DFT results

crystal & space group & case & functional & remark & result \\
\hline
HfIrSn & P-62m & r2SCAN structure & LAK + Boltzmann transport with a constant relaxation time & the same calculation in r2SCAN missed its lab check on Hall coefficients for a constant mean free path; so anisotropic that a polycrystal's value can lie far from the mean; numerically unsure, as it hardly conducts in one direction & ordinary weak-field Hall coefficient at 295 K (negative if electron-like) (field along a) 9.99 ×10⁻¹⁰ m³/C; ordinary weak-field Hall coefficient at 295 K (negative if electron-like) (field along c) -2.92 ×10⁻¹⁰ m³/C; ordinary weak-field Hall coefficient at 295 K (negative if electron-like) (averaged over directions) 5.69 ×10⁻¹⁰ m³/C \\
Cl-Si(100) surface (2×1, 1 Cl on each dimer atom) & - & etch step (*O)(*Si)(*SiCl)SiCl + HCl(g) → (*Si)(*SiCl)SiCl2···*OH (HCl adding across the Si-O back bond; O inserted in one of its back bonds), cell area 1.18 nm² & r2SCAN+rVV10 & this method missed its lab check on barriers & activation barrier (from the adsorbed state) 1.26 eV; transition-state energy (relative to the separated reactants) 1.12 eV; reverse barrier 0.04 eV; overall barrier (largest rise from any state to a later one) 1.26 eV \\
Cl⁻-induced scission of the Al–O bond of Al(OH)2(H2O)-OSi(OH)3 (a model cluster for Al silicate) in water & - & 3 additional explicit H₂O, etchant at 1 mol L⁻¹, path starting with binding of the new group at the metal center & r2SCAN-D4/SMD//B3LYP-D4 & this method missed its lab check; the change with temperature is unreliable; the metal has fewer neighbors than in many solids, so may react far more easily than its film; the metal may hold too few waters; ωB97M-V's barriers on metals are below measured ones; forms with a further bridge, which can be much lower, were left out & log10 of the Eyring rate per bond in s⁻¹ (80 °C, 1 mol/L of etchant) 4.0 \\
short-circuited IrAl(001)/wz-Al0.67Sc0.33N(0001)/IrAl(001) heterostructure with each electrode terminated by its Ir plane & - & 8-cation-layer monodomain film, minority cations ordered in zigzag chains, sharp interfaces, CsCl-structure IrAl electrodes strained to the film lattice & r2SCAN+rVV10 & this method missed its lab check; the electrode is strained by up to 5.7%; includes any change in the interface's bonding & change in the electron barrier on polarization switching (pointing away from the electrode minus toward it) 0.46 eV; change in the electron barrier on polarization switching (pointing away from the electrode minus toward it, scaled to a thick film) 0.48 eV; effective screening length 0.020 Å \\
AlHI2(a) → AlI2(a) + H(a) on CoAl(110)-Al/Co & - & - & harmonic transition-state theory on optB88-vdW//rev-vdW-DF2 & the same calculation in rev-vdW-DF2 missed its lab check on barriers; a bond is so stretched that an adsorbate may be little more than its pieces; only an estimate, as no saddle converged & log10 of the backward rate constant in s⁻¹ (300 °C, per site at unit coverages) 6.0 \\
H-covered 4H-SiC(11-20) & - & neutral Al atom on Si's site, 1.07 nm² cell & r2SCAN+rVV10 & this method missed its lab check & segregation energy from the fifth atomic layer to the top atomic layer (negative if favourable) 0.39 eV; segregation energy from the fifth atomic layer to the second atomic layer (negative if favourable) 0.10 eV; segregation energy from the fifth atomic layer to the third atomic layer (negative if favourable) -0.01 eV; segregation energy from the fifth atomic layer to the fourth atomic layer (negative if favourable) 0.00 eV; segregation energy from the fifth atomic layer to the top atomic layer, with that site's H gone to the gas as ½ H2 (negative if favourable) -0.62 eV \\
dipolar dissociation (DD) channel e⁻ + SiH2I → H⁻ + [SiHI]⁺ + e⁻ (gas phase) & - & - & PBE0-D3(BJ)//ωB97X-D3(BJ) & not checked against measurements & thermochemical threshold energy at 0 K 10.62 eV \\
non-crystalline In-Zn oxide of metal composition In:Zn = 1:3 & - & O atom (bonded to 2 In and 2 Zn; 2.83 Å from the defect) at an O vacancy (charge 0; the missing O was bonded to 1 In and 3 Zn; nearest metals Zn at 1.7 Å, In at 1.9 Å, Zn at 2.1 Å, Zn at 2.4 Å and Zn at 3.2 Å) & DFT (r2SCAN) & such values missed their lab check; a learned potential made the glass; it may ionize in a larger cell & quadrupole coupling C_Q of ¹⁷O -1.74 MHz; field-gradient asymmetry η 0.74 \\
A-La2O3 & - & C atom occupying an O lattice site (C_O), 1a site coordinated by 6 La and 6 O, average neighbour distance 2.94 Å, with elemental reservoirs & hybrid DFT (HSE06) & an unsure finite-size correction; not checked against measurements & formation energy with Fermi level at valence band top (charge +6) -7.44 eV \\
zinc-blende SiGe & F-43m & interstitial W, an ordered alloy, charge 0, atom: Ge with 4 Si at 2.38 to 2.45 Å and 1 W at 2.82 Å, 2.8 Å from the defect & PBEsol ΔSCF on r2SCAN geometries & such values missed their lab check; one k-point can split like atoms by about 0.3 eV & core-level Ge 2p binding-energy shift (relative to the perfect crystal) -0.03 eV \\
parallel-aligned bilayer H-MoTe2 during the sliding transition from AbA-BcB to AbA-CaC & - & compressive normal stress of 0.5 GPa across the layers, letters run bottom to top, capital letters denote anions & HSE06-D3(BJ) on r2SCAN+rVV10 geometries & not checked against measurements & change in the electrostatic potential step (vacuum above minus below) 120.3 mV; switchable 2D polarization (half the magnitude of the change in the vertical dipole per area) 0.532 pC/m \\
Cu(111) (clean surface) & - & C atom (in C3H11AlN; bonded to 3 H and N; one of 3 alike) of reacted AlH3(NMe3) (split into C3H11AlN (on Cu) and H (on Cu)), at a coverage of 1.14/nm² & PBEsol ΔSCF on r2SCAN+rVV10 geometries & its lab check passed, but had no case like this; other products may be lower; the hole is probably overscreened in this small cell & core-level C 1s binding energy (from the Fermi level, calibrated to one measured line) 286.84 eV \\
In2O3 in the amorphous phase & - & O atom (bonded to 5 In at 2.17 to 2.53 Å), quenched structure 4, no defects & HSE06 on r2SCAN geometries & such values missed their lab check; a learned potential made the glass & quadrupole coupling C_Q of ¹⁷O 2.37 MHz \\
Sn6Au4K & #70 & r2SCAN-optimized geometry with lattice parameters a < b < c & r2SCAN + spin-orbit coupling & - & product ρλ of resistivity and mean free path (constant mean free path, along a) 22.7 ×10⁻¹⁶ Ω m²; product ρλ of resistivity and mean free path (constant mean free path, along b) 22.3 ×10⁻¹⁶ Ω m²; product ρλ of resistivity and mean free path (constant mean free path, along c) 65.8 ×10⁻¹⁶ Ω m²; product ρλ of resistivity and mean free path (constant mean free path, from the conductivity's mean over directions) 28.8 ×10⁻¹⁶ Ω m² \\
zircon-type HfSiO4 & - & Hf vacancy (V_Hf), charge -3, spin 1/2, about Cs symmetry, nucleus: Hf with 8 O at 1.96 to 2.36 Å, 2.35 Å from the atom with the most spin & DD-PBE0 on HSE06 geometries & this charge is never the stable one; the isotropic part lacks core polarization & isotropic ¹⁷⁷Hf hyperfine coupling a -12.5 MHz; axial ¹⁷⁷Hf hyperfine coupling b (A∥ = a + 2b) -0.53 MHz \\
SiHF2 adsorbed on the Rh(111) surface & - & - & optB88-vdW//rev-vdW-DF2 & the same calculation in rev-vdW-DF2 missed its lab check & formation energy (against HF(g), SiH4(g) and H2(g)) -3.69 eV \\
4H-SiC & P63mc & Cl on C's site next to Si on C's site, 4H polytype, charge +1, Cs symmetry, local vibrational mode: the 2nd highest of 3, in a phonon gap & RPBE at r2SCAN's lattice & its lab check passed, but had no case like this; the structure may be metastable in r2SCAN & harmonic wavenumber 672 cm-1 \\
gas-phase reaction Al(CH3)BrCl → AlBr + CH3Cl & - & - & transition-state theory on CCSD(T)//PBE0-D3(BJ) with Lindemann falloff & the same calculation in ωB97M-V missed its lab check on main-group rates & log10 of the rate constant in s⁻¹ (300 °C, in 100 Pa of N2) -26.0 \\
Os & #194 & vacancy-mediated migration of Cu, substitutional on the Os site, paired with V_Os & RPBE on r2SCAN geometries & not checked against measurements & migration barrier (within the (001) plane) 2.71 eV; upper bound on the migration barrier (in all three dimensions) 2.83 eV; top of the highest hop in which the guest moves (above the lowest guest-vacancy pair) 1.18 eV; solute-vacancy binding energy (positive if they attract) 0.32 eV \\
baddeleyite-type HfO2 & - & Ir interstitial (Ir_i), N↑ − N↓ equivalent to 1 μB at q = +2 and 0 μB at q = +1 & HISS & such barriers missed their lab check, and real ones can be far lower & classical capture barrier from the configuration-coordinate curves (electron capture at charge +2) 1.41 eV; Marcus capture barrier (electron capture at charge +2) 1.63 eV \\
amorphous oxide with a metal composition of In:Ga:Zn = 2:1:1 & - & Ga atom (bonded to 4 O; 3.61 Å from the defect) at interstitial H (charge +1; as a hydroxyl; nearest metals Ga at 2.4 Å, In at 2.7 Å, In at 2.8 Å, Ga at 2.9 Å and Zn at 3.0 Å) & HSE06 on r2SCAN geometries & such values missed their lab check; a learned potential made the glass & quadrupole coupling C_Q of ⁷¹Ga -19.6 MHz \\
Ga8CoLu2 & #123 & r2SCAN lattice parameters and atomic positions & LAK & - & ballistic conductance per area (across the (001) plane) 0.317 ×10¹⁵ S/m²; ballistic conductance per area (across the (100) plane) 0.567 ×10¹⁵ S/m²; ballistic conductance per area (across the (110) plane) 0.593 ×10¹⁵ S/m²; ballistic conductance per area (across the (101) plane) 0.548 ×10¹⁵ S/m²; ballistic conductance per area (across the (111) plane) 0.580 ×10¹⁵ S/m² \\
(10-14) surface of MnCl2 & - & reaction Mn* + 2 Cl* + 2 Hhfac(g) → Mn vacancy + Mn(hfac)2(g) + 2 HCl(g) at a top Mn atom (originally bonded to 5 Cl), 1.58 nm² supercell & r2SCAN+rVV10 & this method missed its lab check on which materials etch & overall reaction energy per atom removed 2.35 eV \\
tetragonal (P42/nmc) ZrO2 with Sc on 12.5% of the cation sites and F on 6.25% of the anion sites & - & stress-free, one quasi-random Zr28Sc4O60F4 cell & DFT-PBEsol & not checked against measurements; the tetragonal cell is distorted, and is tetragonal only on average & mean optical permittivity 5.31 \\